Q: What does PBEsol on r2SCAN+rVV10 geometries give for perovskite-type SrZrO₃ with 2 Na on the Sr sublattice and 1 vacancy on the O sublattice per 8 formula units (lowest arrangement found, stress-free, space group Pm, pseudocubic axes a ≤ b ≤ c) (remark: this method missed its lab check)?
A: The electronic dielectric constant along a is 4.54, the ε_∞ (E ∥ b) is 4.54 and the optical dielectric constant along the c axis is 4.44.

Q: What does PBEsol on r2SCAN geometries give for N-vacancy-assisted migration of N-site Pd in TiTaN₂ (space group I4₁/amd, No. 141) (an ordered alloy) (remark: the same calculation in r2SCAN missed its lab check; diffusion in real samples may be far faster)?
A: The E_a for diffusion, equilibrium c_v, vs. N₂ is 4.97 eV.

Q: What does optB86b-vdW on r2SCAN geometries give for In_N in divanadium nitride (space group P3̄1m, No. 162) (the lowest of the inequivalent sites, rich limits set by the pure elements or spontaneous vacancies, ignoring other compounds) (remark: not checked against measurements)?
A: The dissolution energy of In from bulk In (V-rich) is 6.19 eV and the dissolution energy of In from bulk In (N-rich) is 9.47 eV.

Task: estimate the r2SCAN on rescaled PBEsol geometries result for a free-standing 0.59 nm diameter [100] nanowire of nickel (space group Fm3̄m, No. 225) (9 atoms per repeat, 300 K, current along the wire) (remark: not checked against measurements).
Answer: ballistic conductance at -0.2 eV relative to the Fermi level 3.16 G₀, ballistic conductance at -0.1 eV relative to the Fermi level 3.88 G₀, ballistic conductance at +0.1 eV relative to the Fermi level 5.66 G₀ and ballistic conductance at +0.2 eV relative to the Fermi level 6.44 G₀

Task: estimate the r2SCAN on HSE06 geometries result for Y on Ge's site in rutile GeO2 (space group P42/mnm) (charge 0, spin 1/2, about Cs symmetry, nucleus: O with 3 Ge at 1.87 to 1.92 Å, 2.52 Å from the atom with the most spin, mean of 2 alike).
Answer: ¹⁷O nuclear quadrupole coupling e²Qq/h 7.08 MHz and Voronoi spin population of the atom 0.045 electrons

Task: estimate the ωB97X-D3(BJ) result for the gas-phase abstraction Rh(acac)(cod) + CH3 → Rh(CH3C(O)CHC(CH2)O)(cod) + CH4 (acac: acetylacetonate, cod: 1,5-cyclooctadiene).
Answer: Δ_rS(298 K, 1 bar) -6.6 J/(mol K) and ΣZPE(products) − ΣZPE(reactants) 4.7 kJ mol⁻¹

Task: estimate the RPBE//r2SCAN+rVV10 result for the etch step *TaBr2 + *Br → TaBr3(g) (the Ta is an adatom, and takes Br from the terrace) on Ta(110) with 3.3×10¹⁴ Br/cm² on its terrace (1.23 nm² cell) (remark: not checked against measurements; other bonds change too).
Answer: reaction energy with the products still adsorbed 0.87 eV

Task: estimate the r2SCAN ΔSCF on r2SCAN+rVV10 geometries result for a C atom (bonded to H, O and 2 C; C-O 1.44 Å, C-C 1.51 Å; one of 3 alike) of intact adsorbed Ti(OiPr)4 on clean Cu(111) (coverage 0.67 per nm²) (remark: its lab check passed, but had no case like this).
Answer: C 1s core-level binding energy (CLBE, Fermi-level reference, aligned to one measured peak) 286.45 eV

Task: estimate the r2SCAN+rVV10//rev-vdW-DF2 result for atomic H on PtSi(011) (axes b < a < c, Si-terminated) precovered with 3.8 CH₃ per square nanometre (1.58 nm² cell) (remark: the same calculation in rev-vdW-DF2 missed its lab check on clean surfaces).
Answer: formation energy w.r.t. H₂ gas -0.80 eV and change in adsorption energy relative to the clean surface (positive = weaker binding) 0.01 eV

Task: estimate the RPBE//rev-vdW-DF2 result for the reaction CoCp2* → Co(Cp)* + (Cp)* on Co/Si-terminated CoSi(100) precovered with 10.2 H per nm² (1.56 nm² cell) (remark: includes a transfer of charge that depends on the cell, and is probably overstated; a lower path may have been missed; DFT didn't follow the whole path).
Answer: reaction barrier measured from the adsorbed reactant 1.71 eV

Task: estimate the HSE06 on r2SCAN+rVV10 geometries result for the tetragonal (P42/nmc) phase of Hf₀.₅Zr₀.₅O₂ doped with Al on 6.25% of cation sites, with 1.56% of the O sites vacant for charge compensation (clamped to the polar phase's (001) plane at +1% biaxial strain, in its own lowest orientation, one quasi-random Hf15Zr15Al2O63 cell) (remark: the same calculation in r2SCAN+rVV10 missed its lab check; the tetragonal cell is distorted, and is tetragonal only on average).
Answer: ΔE vs. polar Pca21 film 3.3 meV per formula unit

Task: estimate the rev-vdW-DF2 result for gaseous Mo(C11H19N2)2(NtBu)Cl2 (C11H19N2 has SMILES CC(C)(C)c1cc(C(C)(C)C)[n-]n1) (from the crystal with space group P21/c, 4 formula units per primitive cell, an ordered model of a disordered crystal).
Answer: μ 6.21 D, mean Mo–Cl bond distance 2.397 Å and mean Mo–N bond distance 2.033 Å